formula	space group	functional	D_calc [g/cc]	energy above the convex hull of competing phases [meV per atom]	energy of cohesion [eV per atom]	electronic DOS g(E_F) [per eV per atom]
CrRhSn2	P-3m1	r²SCAN	8.47	28	4.14	0.30